{"compound": "Al4 Co8 Nb3 W1", "space_group": "#221", "method": "MACE-MPA-0 (machine-learned potential)", "bulk elastic modulus [GPa]": 217}
{"compound": "C6H8Br4Hg2N2", "space_group": "#2", "system": "cell parameters taken from C6H8Cl4Hg2N2", "method": "rVV10", "bulk elastic modulus [GPa]": 25}
{"compound": "Be1 P2 Si1", "space_group": "#38", "method": "PET-OMat-S (machine-learned potential)", "bulk elastic modulus [GPa]": 87}
{"compound": "As5 Ga6 Sb1", "space_group": "#156", "system": "cell parameters taken from Al6As5Sb", "method": "MACE-MPA-0+D3(BJ) (machine-learned potential)", "bulk elastic modulus [GPa]": 70}
{"compound": "PtAgSn6", "space_group": "R-3", "method": "PBEsol", "bulk elastic modulus [GPa]": 65}
{"compound": "Cu5 Ni1 Pt4", "space_group": "#12", "method": "EAM (force field)", "bulk elastic modulus [GPa]": 178}
{"compound": "Au7 Ge1", "space_group": "#225", "method": "r2SCAN", "bulk elastic modulus [GPa]": 140}
{"compound": "Pb2 Se3 Sr1", "space_group": "#71", "method": "PET-OMAD-S (machine-learned potential)", "bulk elastic modulus [GPa]": 46}
{"compound": "Cu2 Hg1 S2 Se2 Si1", "space_group": "#42", "method": "PET-OMat-S+D3(BJ) (machine-learned potential)", "bulk elastic modulus [GPa]": 73}
{"compound": "Cd3 Mg3 Se4 Te2", "space_group": "#156", "method": "r2SCAN", "bulk elastic modulus [GPa]": 46}
{"compound": "ZrIr2Pd", "space_group": "P4/mmm", "method": "PBEsol", "bulk elastic modulus [GPa]": 263}
{"compound": "Cr1 K1 O6 Os1", "space_group": "#149", "method": "PET-OMat-S (machine-learned potential)", "bulk elastic modulus [GPa]": 50}
{"compound": "Ce3 N1 Zn1", "space_group": "#123", "method": "PBEsol", "bulk elastic modulus [GPa]": 75}
{"compound": "SrNbF6", "space_group": "Fm-3m", "method": "r2SCAN", "bulk elastic modulus [GPa]": 54}
{"compound": "Gd1 Pd1 Sn1", "space_group": "#189", "system": "cell parameters taken from GdPdAl", "method": "r2SCAN", "bulk elastic modulus [GPa]": 148}
{"compound": "MoCo2Pt", "space_group": "I4/mmm", "method": "MACE-MPA-0 (machine-learned potential)", "bulk elastic modulus [GPa]": 270}
{"compound": "Al2 As3 In4 Sb3", "space_group": "#156", "method": "PET-MAD-S 1.6 (machine-learned potential)", "bulk elastic modulus [GPa]": 52}
{"compound": "Al2 Co1 Ru2", "space_group": "#160", "method": "MACE-MPA-0 (machine-learned potential)", "bulk elastic modulus [GPa]": 175}
{"compound": "Ca3 In1 N1 Sb2", "space_group": "#71", "method": "MACE-MPA-0 (machine-learned potential)", "bulk elastic modulus [GPa]": 46}
{"compound": "Hg1 Te7 Zn6", "space_group": "#119", "method": "MACE-MPA-0 (machine-learned potential)", "bulk elastic modulus [GPa]": 44}
{"compound": "Li9 N1 O3", "space_group": "#221", "method": "MACE-MPA-0+D3(BJ) (machine-learned potential)", "bulk elastic modulus [GPa]": 99}
{"compound": "Cu2 Ga2 Sr1", "space_group": "#129", "method": "r2SCAN", "bulk elastic modulus [GPa]": 70}
{"compound": "FeCo2Rh", "space_group": "Pmm2", "method": "PET-OMat-S (machine-learned potential)", "remark": "not the ground state", "bulk elastic modulus [GPa]": 153}
{"compound": "Zr2WAg", "space_group": "P4/mmm", "method": "MACE-MPA-0 (machine-learned potential)", "bulk elastic modulus [GPa]": 113}
{"compound": "Ir1 Nb3", "space_group": "#223", "method": "PBEsol", "bulk elastic modulus [GPa]": 241}
{"compound": "Ge1 Y1 Zr1", "space_group": "#139", "method": "PET-MAD-S 1.6 (machine-learned potential)", "bulk elastic modulus [GPa]": 76}
{"compound": "Be1 C1 N2", "space_group": "#122", "method": "PET-OMat-S (machine-learned potential)", "bulk elastic modulus [GPa]": 109}
{"compound": "Ca1 Ir2 Pb7", "space_group": "#139", "method": "HSE06", "bulk elastic modulus [GPa]": 66}
{"compound": "RhNi4", "space_group": "I4/mmm", "method": "r2SCAN", "bulk elastic modulus [GPa]": 223}
{"compound": "O6 Sr1 Te1 Zr1", "space_group": "#149", "method": "r2SCAN", "bulk elastic modulus [GPa]": 96}
{"compound": "wurtzite MgTe", "space_group": "#186", "method": "r2SCAN", "bulk elastic modulus [GPa]": 38}
{"compound": "Co1 Cs5 O2 Se1", "space_group": "#123", "method": "MACE-MPA-0 (machine-learned potential)", "bulk elastic modulus [GPa]": 18}